crystal, space group, system, method, remark, substitutional energy [eV]
NbPd14Zn, P4/mmm, "lithium replacing palladium (site 1 of 5), 1 in 28", PBEsol, -, -0.9
ordered Cd0.25Zn0.75S0.5Se0.5, P-4m2, "nitrogen replacing sulfur, 1 in 8", PBEsol, -, 3.2
HgZn2SSe2, P3m1, "Li substituting for Hg, 1 in 4", AM05, doubtful: it includes the strain energy of another functional's geometry, -1.4
Y2Pd6P3, P31m, "arsenic replacing phosphorus, 1 in 9", r2SCAN-L, -, 0.4